DFT results

r2SCAN+rVV10 run on GaS monolayer contacted by Ta(110) (remark: the sheet didn't stay whole) finished: work of separation without relaxation = 6.17 J m⁻², sheet-to-surface distance = 1.78 Å, WF of the contact = 4.98 eV, change in vacuum level upon adsorption of the 2D material = 0.207 eV